Simulation summary

Task: estimate the DFT (PBEsol) result for a two-dimensional (2D) nanosheet of ordered Ge$_{2}$PBr$_{0.5}$Cl$_{0.5}$ (+6% uniaxial strain in its plane, at right angles to a shortest lattice vector, other dimensions held) (remark: doubtful).
Answer: electron affinity (EA) 4.36 eV